N on O's site in a stack of amorphous HfO2 and amorphous SiO2 between TiN(001) electrodes with 1.7 more O per nm², 9.2 Å from the electrode's outer plane at interface 2 (with the amorphous SiO2) and 1.6 Å from the boundary between the oxides, in the amorphous SiO2, at a site bonded to 2 Si, 8.6×10¹³ per cm²; LAK (remark: one site in one model; includes a wider rearrangement of the stack; a lone defect's would differ; not checked against measurements); defect formation energy at the electrode Fermi level, referenced to N2 and O2 molecules: 2.07 eV